| formula | space group | case | method | remark | result |
|---|---|---|---|---|---|
| InAlP2 (P-4m2) at a substitutional Si doping level of 1.4×10²¹/cm³ (12.5% of In positions) | - | ordered-alloy model without spin-orbit coupling, periodic arrangement of neutral dopant atoms, undoped bulk r2SCAN cell dimensions | TASK on r2SCAN geometries | not checked against measurements | height of the Fermi level above the conduction band bottom for rigid-band doping of the pure crystal to the same free-electron density 0.275 eV; DOS at the Fermi level in the rigid-band approximation (undoped host, same electron density) 6.9e+21 per eV per cm³ |
| hexagonal lanthana | - | germanium dopant on a lanthanum site complexed with a nitrogen dopant on an oxygen site (Ge_La–N_O), ground-state structure at each charge state q | HSE | an unsure charge correction; not checked against measurements | ∂(ε(+3/+2) − E_VBM)/∂P -37 meV/GPa; pressure coefficient of EC − ε(+3/+2) 42 meV/GPa |
| rutile SnO2 | P42/mnm | Mg on Sn's site, net spin 2 μB at charge 0 and 1 μB at charge -1 | HSE06 + one-dimensional multiphonon theory | the carrier changes its orbital on the way; from an extrapolated curve; other routes probably dominate; such values missed their lab check badly, and real capture can be far faster | direct non-radiative multiphonon capture cross-section for electrons at 300 K, defect initially in charge state 0 7.7e-21 cm²; direct non-radiative multiphonon capture cross-section for electrons at 150 K, defect initially in charge state 0 4.4e-21 cm²; direct non-radiative multiphonon capture cross-section for electrons at 450 K, defect initially in charge state 0 1.1e-20 cm²; electron capture coefficient Cn at 300 K by direct multiphonon capture, initial charge state 0 1.9e-13 cm³/s; apparent activation energy for thermally activated electron capture, from σn(T) near 300 K, capture at charge 0 0.02 eV |
| monoclinic hafnia | - | lanthanum dopant on a hafnium site complexed with an interstitial hydrogen atom (La_Hf–H_i), q = 0 | r²SCAN | such values missed their lab check | initial-state shift in O 1s core-electron binding energy (ΔCEBE) from its perfect-crystal value, for a single atom 3.3 Å from the defect center -0.01 eV; initial-state shift in O 1s core-electron binding energy (ΔCEBE) from its perfect-crystal value, for a single atom 3.4 Å from the defect center -0.18 eV; initial-state shift in O 1s core-electron binding energy (ΔCEBE) from its perfect-crystal value, for a single atom 3.6 Å from the defect center -0.27 eV; initial-state shift in O 1s core-electron binding energy (ΔCEBE) from its perfect-crystal value, for a single atom 3.7 Å from the defect center -0.05 eV; initial-state shift in O 1s core-electron binding energy (ΔCEBE) from its perfect-crystal value, for a single atom 4.4 Å from the defect center 0.21 eV; initial-state shift in O 1s core-electron binding energy (ΔCEBE) from its perfect-crystal value, for a single atom 5.0 Å from the defect center 0.26 eV |
| surface reaction TiBr4* → TiBr3* + Br* on the silicon-terminated (111) face of C54-phase TiSi2 at an initial CH3 coverage of 8.8 per nm² | - | slab area 1.36 × 10⁻¹⁴ cm² per cell | optB88-vdW//rev-vdW-DF2 | the same calculation in rev-vdW-DF2 missed its lab check on clean surfaces' barriers; the surface itself rearranges; the layer rearranges into a higher form than its reference, and a lower one may exist; may include a further rebuilding of the surface; it binds differently on the clean surface | change in apparent activation energy relative to the clean surface, both measured from the gas phase 1.63 eV |
| all-amorphous HfO2-on-In2O3 stack | - | O atom (bonded to 2 Hf at 2.02 to 2.06 Å and 1 In at 2.04 Å; 3.1 Å from the defect's centre; 1.2 Å into the amorphous HfO2 from the interface) at interstitial H (charge +1; 1.0 Å into the amorphous In2O3 from the interface) in a stack | PBEsol ΔSCF on HSE06 geometries | atoms' shifts narrowly missed their lab check; one small model of the interface | defect-induced shift in the O 1s binding energy of the same atom 0.36 eV; O 1s binding-energy shift excluding final-state screening, vs. the same atom with no defect 0.31 eV; contribution of final-state screening to the oxygen 1s XPS shift compared with the same atom without the defect 0.05 eV |
| decomposition SiBr3N(CH3)2* → N(CH3)2* + SiBr3* on MoSi2(110) (tetragonal, Mo/Si-terminated) | - | - | harmonic transition-state theory on RPBE//rev-vdW-DF2 | only an estimate, as no saddle converged | log₁₀(k_−1/s⁻¹), reverse step, per site with θ = 1 for each reacting adsorbate, T = 300 °C 1.8; log10 of the reaction probability per incident gas molecule at 300 °C -8.9 |
| reaction Rh(EtCp)(cod)* → Rh(EtCp)* + cod* on Rh(111) precovered with 5.7 NH per nm² | - | 1.57 nm² cell, cod: 1,5-cyclooctadiene | harmonic transition-state theory on r2SCAN+rVV10//rev-vdW-DF2 | the same calculation in rev-vdW-DF2 missed its lab check on clean surfaces' barriers; the barrier may be too high, as the path starts above the reactants' lowest state; the energy of spin polarization is rev-vdW-DF2's; DFT didn't follow the whole path; the slab's lower magnetic state isn't used; may be too fast, as any rise to the separated fragments isn't counted | log10 k_fwd (s⁻¹) at 200 °C -15.0; log10 k_fwd (s⁻¹) at 300 °C -10.0; log10 k_fwd (s⁻¹) at 400 °C -6.5; log10(sr) at 300 °C, with sr the reactive sticking coefficient without blocking by the layer -17.7 |
| bixbyite In2O3 | Ia-3 | N on O's site next to Ti on In's site, charge +3, spin 1/2, on the In site with 6 O at a mean 2.19 Å, about C1 symmetry, nucleus: Ti with 5 O at 1.94 to 2.00 Å and 1 N at 1.97 Å, part of the defect, 1.97 Å from the atom with the most spin | PBEsol on HSE06 geometries | not checked against measurements | CQ(⁴⁷Ti) 44.6 MHz |
| initially bare Si(111), with adatoms and rest atoms (2×2), after adsorbing 15.6 Cl per nm² | - | 1.53 nm² cell | r2SCAN+rVV10 | a rebuilt layer, which a real surface needn't reach; from a provisional projection | mean Cl-Si ICOHP for added chlorine bonded to 1 Si -7.09 eV; mean ICOBI per Cl–Si bond, added Cl with 1 Si neighbours 0.88 |
| Hf(NH3)I3* → HfI3* + NH3* on Hf/N-terminated HfN(100) | - | - | harmonic transition-state theory on RPBE//rev-vdW-DF2 | a lower minimum than the products' lies just after the saddle | log₁₀(k_−1/s⁻¹), reverse step, per site with θ = 1 for each reacting adsorbate, T = 300 °C 7.0 |
| RuAl | Pm-3m | Zr migration by the vacancy mechanism, starting from Zr on Ru's site and a vacancy of Ru, whose lowest pair has Zr moved to Al's site | PBEsol on r2SCAN geometries | not checked against measurements; an upper bound; activation energies built on it missed their lab check | migration barrier in all three dimensions 2.61 eV; highest saddle-point energy for solute jumps, relative to the most stable solute–vacancy pair 1.57 eV |